| Compound | Symmetry | System | Method | Remark | Result |
|---|---|---|---|---|---|
| monoclinic HfO2 | P21/c | interstitial Ti, charge +2 | r²SCAN | the ground state's spin is unsure | O Bader charge averaged over 2 atoms located 1.9 Å from the center of the defect -1.31 e; O Bader charge averaged over 2 atoms located 2.0 Å from the center of the defect -1.32 e; O Bader charge averaged over 2 atoms located 2.5 Å from the center of the defect -1.38 e; Hf Bader charge averaged over 2 atoms located 2.5 Å from the center of the defect 2.46 e; Hf Bader charge averaged over 2 atoms located 3.0 Å from the center of the defect 2.64 e; O Bader charge averaged over 2 atoms located 3.1 Å from the center of the defect -1.36 e |
| α-cristobalite SiO2 (101) with silanol number α_OH = 4.9 nm⁻² (single silanols) | - | O atom (in C6H14O3V; bonded to C and V; one of 2 alike) of the adsorbed product of the step O-H* + VO(OiPr)3 → O-VO(OiPr)2* + iPrOH, at a coverage of 0.61/nm² | r2SCAN on r2SCAN+rVV10 geometries | the product may have lower forms | Bader effective charge of oxygen in the ground state -1.03 e; QTAIM charge of O in the presence of the core hole, including the hole's charge -0.65 e; ΔN_Bader of the adsorbate (core-hole state minus ground state, overestimates charge transfer) 0.18; range of initial-state O 1s core-level shifts among like atoms (max − min) 0.18 eV |
| a-Al2O3 with OH coverage of 7.2 nm⁻² | - | O atom (bonded to C) of intact adsorbed CoCp(CO)2, at a coverage of 0.90/nm² | r2SCAN on r2SCAN+rVV10 geometries | one small patch, and a learned potential made the glass; the surface is metastable, as it has a lower form | Bader effective charge of oxygen in the ground state -1.14 e; QTAIM charge of O in the presence of the core hole, including the hole's charge -0.67 e; ΔN_Bader of the adsorbate (core-hole state minus ground state, overestimates charge transfer) 0.07 |